| Compound | Case | Method | Remark | Surface energy σ [J m-2] | experimental value |
|---|---|---|---|---|---|
| Bi-I | (11$\bar{2}$0) face, slab thickness = 6.9 Å | DFT-LDA | doubtful: it includes the strain energy of another functional's geometry | 0.52 | Bi (phase not stated): mean surface energy 0.5 J/m² (513 K) |